r²SCAN+rVV10 gives the reaction AsH3 → AsH2* + H* on 2×1-reconstructed Ge(100) with both atoms of each dimer terminated by one H apiece (1.28 nm² cell) a length of the new As-Ge bond in the product of 2.44 Å and a length of the new H-Ge bond in the product of 1.53 Å.